Simulation summary

Within DFT-LDA, an ultrathin sheet of Sb2SeTe2 (space group R3m, No. 160) (3 layers thick) (remark: doubtful) is found to have a conduction band minimum below the vacuum level of 5.28 eV. Within DFT (PBE), the (0001) hcp Au surface (space group P63/mmc, No. 194) (7.2 Å thick layer) is found to have an E_vac − EF of 5.26 eV. In the lab, Au (phase not stated) shows a work function of 5.1 eV (measured in UHV). Within PBE+D3(BJ), tungsten hafnium sulfide (WHfS4) (space group Pmma, No. 51) is found to have a crystal density of 7.079 g/cm^3, a mean nearest-neighbour distance of 2.445 Å, an a-axis length of 11.98 Å, a cell length b of 3.290 Å, a c-axis lattice parameter of 5.837 Å and a mean Hf–neighbor distance (6 nearest neighbors) of 2.529 Å. Within DFT (PBEsol), Pt replacing Au in purple plague (AuAl2) (space group Fm-3m, No. 225) (on 1 of 8 sublattice sites) is found to have an electronic DOS in a window of about ±0.4 eV centered on the Fermi energy of 0.315 states/eV per atom. The neutral O vacancy (next to 1 O, 2 Si and 1 Sn) in SnSi3O8 (space group Cmmm, No. 65) (24-atom simulation cell) was studied in HSE06 hybrid DFT, where its calculated widest DOS gap near the Fermi level EF equals 4.107 eV and its calculated energy of the lowest unoccupied state relative to the highest occupied state equals 4.107 eV. Sn3SiGeC3 (space group R3m, No. 160) was studied in DFT (PBE), where its ΔHf equals 0.68 eV/atom. the (11-20) intermetallic HfZrNi2Sn2 surface (space group R3m, No. 160) (4.2 Å thick layer) was studied in DFT-LDA, where its VBM depth below vacuum equals 4.39 eV. A (100)-oriented surface of tungsten ruthenium oxide (WRuO4) (space group Cmmm, No. 65) (6.8 Å thick layer) was studied in DFT (PBE), where its mean nearest-neighbour distance equals 1.899 Å, its separation of the film's two opposite outermost atomic planes equals 6.720 Å and its minimum atomic pair distance r_min equals 1.783 Å. the (010) Zn5S3SeTe surface (space group Imm2, No. 44) (7.9 Å thick layer) was studied in DFT (PBEsol), where its specific surface energy equals 0.41 J/m². Within DFT (PBE), intermetallic IrCu3Al8 (space group C222, No. 21) is found to have an a-axis length of 4.923 Å, a cell length b of 8.547 Å and a c-axis lattice parameter of 8.688 Å. Within DFT (PBEsol), Cr replacing Re in intermetallic MgTaReZn (space group F-43m, No. 216) (on 1 of 8 sublattice sites) is found to have an a-axis length of 6.300 Å, a mean dopant–neighbour distance over the 8 closest atoms of 2.714 Å and a volume change per atom of -0.301 %. Within DFT (PBE), neutral Cu in an interstitial position in Mo3WSSe7 (space group P3m1, No. 156) (36-atom simulation cell) (remark: doubtful) is found to have a total magnetization of the cell of 0.000 μ_B and a largest atomic spin magnetic moment of 0.000 μ_B.